Calculated properties

When TiAuAlGa (Pmmm) is calculated with DFT (r2SCAN), the density is 8.993 g/cm³, the mean distance to the nearest neighbour is 2.761 Å, the mean distance from Al to its 12 nearest neighbours is 2.817 Å and the mean distance from Ga to its 12 nearest neighbours is 2.817 Å.